CoNi9Zn2 [P4/mmm, no. 123]
functional: DFT (r2SCAN)
Zn quadrupolar coupling magnitude: 0.579 MHz
maximum zinc nuclear quadrupole resonance (NQR) frequency: 0.174 MHz